rhombohedral TlBa7(BO3)6 in No. 148 was studied in HSE06, where its theoretical band-gap energy equals 0.00 eV. orthorhombic Lu2OsB6 in No. 55 was studied in r2SCAN, where its per-atom electron population of the occupied B(2p) states equals 2.5 and its centroid of the occupied B 2p PDOS (EF = 0) equals -4.98 eV. orthorhombic RbNaReH9 in No. 62 was studied in r2SCAN, where its energy above the convex hull equals 0.0 meV/atom, its atomisation energy per atom equals 2.85 eV/atom, its volumetric mass density equals 3.82 g/cm³ and its formation enthalpy with spin-orbit coupling equals -0.306 eV/atom. Within r2SCAN+rVV10, YAuTe2 in Amm2 is found to have a density of states at the Fermi energy of 0.18 per eV per atom.